DFT results

Calculations on Sc at the Ca position (next to 6 Ga and 2 Ni) in Ca3 Ga3 Ni1 (space group P-1) (1/12 substitution) with r2SCAN meta-GGA yield an average DOS within approximately ±0.4 eV of the Fermi level of 0.609 states/eV per atom.
Calculations on Ag8 Y3 (space group C2/m) with DFT (PBEsol) yield an average DOS within approximately ±0.4 eV of the Fermi level of 0.475 states/eV per atom, a G_VRH of 23.31 GPa, an isotropic Young's modulus in the Voigt–Reuss–Hill (VRH) scheme of 64.29 GPa, a ν_H of 0.379, an aggregate compressional wave velocity V_P of 3.713 km/s and a v_t (polycrystal) of 1.639 km/s.